Calculated properties

| Compound | Space group | System | Theory | Remark | Result |
|---|---|---|---|---|---|
| Pd8ON15 | R-3 | close pair | DFT-r2SCAN | - | shortest distance between the two O atoms 1.429 Å |
| CaHSBr | P63mc | (11-20) surface, 10.8 Å film | DFT-PBEsol | - | ionization potential 6.10 eV |
| VRhSb | F-43m | (110) surface, 8.5 Å film | PBEsol+DMFT | - | largest lasting moment of a d shell in the paramagnet 2.357 μB; largest instantaneous moment of a d shell 2.788 μB |
| WMoS3Se | C2/m | 2D slab, thickness of 3 layers | DFT (LDA) | doubtful | electron affinity 4.33 eV |
| SrPt4Ga2 | P42/mnm | (001) surface, 4.0 Å film | DFT-r2SCAN | - | mean distance to the nearest neighbour 2.516 Å; distance between the film's outermost nuclei 2.571 Å; shortest distance between two atoms 2.409 Å |
| Zn4STe3 | R3m | Sb substituting for Te (site 2 of 3), 1 in 12 | DFT (LDA) | doubtful | net spin moment of the cell 0.482 μB; largest spin moment on one atom 0.180 μB |
| La6GeBi2Te3 | C2/m | neutral Ge-on-Te antisite (site 2 of 2), 36-atom cell | DFT-r2SCAN | - | density of states within about 0.4 eV of the Fermi level 0.323 states/eV per atom |
| VZnGa2 | - | (100) surface slab, ~9 Å thick, outermost V replaced by Mo | DFT-HSE06 | - | magnetic moment 0.26 μB/atom |
| In3PAs2 | P-3m1 | (10-10) slab, 6.8 Å thin film | DFT-PBEsol | - | surface energy 0.70 J/m2 |
| Ti4CP2N | P-3m1 | S substituting for P, 1 in 8 | mBEEF | - | density of states within about 0.4 eV of the Fermi level 0.370 states/eV per atom |
| Mg2Zn6S7Se | Cm | neutral Mg vacancy (site 2 of 2), 32-atom cell, from the pure elements | DFT-r2SCAN | - | formation energy 5.99 eV |
| Y2PdGa | P4/mmm | (110) slab, 7.4 Å thin film | WC | doubtful | density of states within about 0.2 eV of the Fermi level 0.903 states/eV per atom |